Simulation summary

crystal & space group & case & functional & remark & result \\
\hline
unimolecular gas-phase decomposition of SiH$_3$(NH$_2$) to SiH$_3$ + NH$_2$ & - & - & r²SCAN-D4//ωB97X-D3(BJ) & not checked against measurements & bond dissociation energy (BDE) at 0 K 4.05 eV \\
SiF$_2$(a) → SiF(a) + F(a) on Ti$_5$Si$_3$(0001)-Si/Ti & - & - & rev-vdW-DF2 & not checked against measurements; the program warned about an electronic state & reaction energy with each species adsorbed separately -0.64 eV \\
gas-phase reaction Mn(hfac)2 + H2O → Mn(OH)(hfac) + Hhfac & - & hfac: hexafluoroacetylacetonato & r²SCAN-D4//PBE0-D3(BJ) & not checked against measurements & reaction enthalpy change, ΔH$_{rxn}$ (298 K) 118.1 kJ mol⁻¹ \\
W(110) with 5.3×10¹⁴ Cl/cm² on its terrace & - & etch step *WCl4 + *Cl → WCl5(g) (the W is an adatom, and takes Cl from the terrace), surface area of 1.13 nm² per cell & rev-vdW-DF2//r²SCAN+rVV10 & not checked against measurements; a higher saddle may lie on the way; the open-shell product is less sure & effective barrier including desorption, defined as the largest rise from any state to a later state 5.49 eV \\
SiF$_4$/c-TaN(100), clean surface, distorted & - & adsorbed without dissociation, 0.65/nm² & r²SCAN+rVV10 & partly dissociated, with a bond stretched by over 18%; the thin slab distorts; the surface is metastable, as it has a lower form & deformation energy of the surface 0.55 eV; adsorbate deformation energy 6.05 eV; interaction energy of the deformed adsorbate and surface -8.59 eV; nonlocal dispersion contribution to the adsorption energy -0.40 eV; ZPE change on adsorption -0.02 eV; highest-frequency harmonic mode of the adsorbate 869 cm-1 \\
Ru(0001), with a quarter layer of O in hcp hollows (2×2) & - & etch step *Ru + *OH + HBr(g) → *Ru-Br + H2O(g) (HBr turning OH into H2O; once the site has reacted with 1 HBr), surface area of 1.01 nm² per cell & rev-vdW-DF2//r²SCAN+rVV10 & not checked against measurements; a barrierless path may exist; a higher saddle may lie on the way; a lower path may exist; the reference surface relaxed to a lower form; the saddle covers only a later part of the step; the saddle may be that of another motion & ΔE‡ relative to the initial state 0.01 eV; saddle-point energy relative to the separated reactants -1.30 eV \\
amorphous Ga-Zn mixed oxide with a molar Ga-to-Zn ratio of 1:2 & - & O atom (neighbours Zn at 1.95 Å (which has 4 O), Zn at 1.97 Å (5 O), Zn at 1.98 Å (4 O); H at 2.20 Å; 2.2 Å from the defect) with the most spin in its sphere at interstitial H (charge 0; as H on metal; nearest metals Zn at 1.6 Å, Zn at 1.7 Å, Ga at 2.6 Å, Zn at 2.7 Å and Zn at 2.9 Å) & r²SCAN & a learned potential made the glass; the structure isn't a minimum in HSE06; this form is never the stable one in HSE06 & ¹⁷O isotropic hyperfine coupling constant -42.0 MHz; ¹⁷O HFC tensor principal value of least magnitude -8.0 MHz; intermediate-magnitude principal component of the oxygen-17 hyperfine interaction -9.0 MHz; ¹⁷O hyperfine tensor eigenvalue of greatest magnitude -109 MHz \\
La-doped rutile TiO$_2$ with 2 La replacing Ti and 1 O vacancy per 8 formula units & - & lowest-energy arrangement considered, (101) film with in-plane lattice parameters fixed to those of SnO$_2$, SG P1, axes as in ideal rutile & DFT-LDA & not checked against measurements; the rutile cell is probably only metastable; the rutile cell is partly reconstructed; for one orientation of the dopants & a-axis lattice constant 4.978 Å; lattice constant b 4.737 Å; c-axis lattice constant 3.146 Å; V per formula unit 36.09 Å^3; maximum lattice angle deviation from 90° 11.3 deg \\
amorphous SiO$_2$ surface with a coverage of 4.1 OH/nm² & - & etch step (*O)3SiF + Cl2(g) → (*O)2SiClF + *OCl (Cl2 breaking the Si-O back bond), fourfold-coordinated Si, initially 1.58 Å from F and 1.60/1.61/1.63 Å from its O neighbors, 1.63 Å bond dissociates, 1.45 nm² simulation cell & r²SCAN+rVV10 & this method missed its lab check on barriers; a lower path may exist; one patch of a glass that a learned potential made; one site of one small amorphous model; the reference surface relaxed to a lower form; the surface is metastable, as it has a lower form & activation energy from the adsorbed state 3.23 eV; saddle-point energy relative to the separated-reactant asymptote 2.79 eV; backward activation energy E$_a$,b 2.17 eV; overall energy barrier (largest rise from any state to a later one) 3.23 eV \\
freestanding (011)-oriented ZrO$_2$ thin film 8 cation layers thick, cut from the ferroelectric orthorhombic Pca2_1 phase & - & NH-for-O substitution on both sides, 1 per side per 38 Å² cell, polar c-axis, sides named by the as-cut polarization direction & LDA on r²SCAN+rVV10 geometries & not checked against measurements; the film left that phase as it relaxed, and what it became depends on the search; rough, as the bare film leaves this phase & total-energy change per substitution of NH for O on the bare film, with uptake of NH$_3$ and release of H$_2$O (negative when energetically favoured) 1.131 eV \\
gaseous TeMe(NHMe)⁺ & - & doublet, cation of: methyl(methylamido)tellurium & ωB97X-D3(BJ) & - & Hirshfeld charge q(Te) 0.63 e; Hirshfeld charge of the methyl ligand 0.13 e; Hirshfeld charge on the methylamido ligand 0.24 e; Hirshfeld atomic spin population of tellurium 0.59; spin population on the CH₃ ligand from Hirshfeld analysis 0.03; Hirshfeld spin population on the methylamido ligand 0.38 \\
Ir & Fm-3m & under a constant hydrostatic tension of 2 GPa, in tension along [111], other stresses relaxed, stress and strain counted from the hydrostatic state & GGA-PBEsol & past the first instability in r2SCAN & true stress at 22.5% tensile strain 48.3 GPa \\